DFT results

r2SCAN+rVV10 predicts that an isolated Ti adatom on strained Ir(111) (in-plane εxx = εyy = −1.5%) has a d_min(adatom–Ir) at the lowest-energy adsorption site of 2.37 Å, a zad − z_top(clean) at the lowest-energy site of 1.84 Å, a Bader charge q in the most favorable site of 1.34 e, an adatom local spin magnetic moment, magnitude, by Hirshfeld analysis at the energetically most favorable site of 0.00 Bohr magnetons and a relative energy of the hcp site with respect to the fcc site of -0.220 eV.
r2SCAN+rVV10 predicts that the etch step (*O)2SiCl2 + HCl(g) + H2O(g) → (*O)SiCl3 + *OH + H2O(g) (HCl breaking the Si-O back bond, with H2O as the proton's relay) on α-quartz SiO2(0001) with 9.7 geminal silanols per nm² (1.44 nm² cell) (remark: a proton is already shared or passed in the adsorbed state) has a zero-point energy correction to the barrier relative to the adsorbed reactant of 0.02 eV and a zero-point contribution to the pre-reaction co-adsorption energy of the two molecules of 0.14 eV.
r2SCAN meta-GGA predicts that interstitial H in amorphous In-Ga-Sn-Zn oxide (In:Ga:Sn:Zn = 2:1:1:2) (145-atom sample no. 4, Fermi level at the conduction band minimum, against ½H2) (remark: a learned potential made the glass; not checked against measurements) has a formation energy of the energetically most favourable site, charge +1 of -1.47 eV and an energy of formation at the most favourable site (charge -1, only the hydride included at -1) of 1.26 eV.
r2SCAN+rVV10 predicts that BCl₃ on AlN(101̄0) with full OH coverage of the top Al atoms and full H coverage of the top N atoms (one per atom) (molecular adsorption, coverage 1.08 nm⁻²) (remark: the surface is metastable, as it has a lower form; a bond of the surface opens) has a slab deformation energy of 2.69 eV, an adsorbate distortion energy of 2.12 eV, an interaction energy of the deformed adsorbate and surface of -6.43 eV, a ΔEc,nl on adsorption (nonlocal dispersion term) of -0.35 eV, a change in vibrational zero-point energy (ZPE) due to adsorption of 0.03 eV and a top harmonic vibrational wavenumber of the adsorbate of 1219 1/cm.